Calculated properties

trigonal ordered Cd0.5Zn0.5S [P3m1] | DFT-r2SCAN | total energy with respect to the P63mc structure 0.68 meV atom⁻¹
tetragonal Sc2N [I41/amd] | r2SCAN+rVV10 (remark: doubtful: it includes the strain energy of another functional's geometry) | total energy with respect to the P63mc structure 9.88 meV atom⁻¹
hexagonal SrCaNCl [P-6m2] | DFT-r2SCAN | total energy with respect to the P63mc structure 0.31 meV atom⁻¹
tetragonal SiC (silicon carbide) [P42/mnm] | DFT-HSE06 (remark: doubtful: it includes the strain energy of another functional's geometry) | total energy with respect to the P63mc structure 87.74 meV atom⁻¹
cubic BaPdO3 [Pm-3m] | MACE-MPA-0 (machine-learned potential) | total energy with respect to the P63mc structure 160.5 meV atom⁻¹
ZrNbAlC [P-6m2] | LDA+SOC (remark: doubtful: it includes the strain energy of another functional's geometry) | total energy with respect to the P63mc structure 4.31 meV atom⁻¹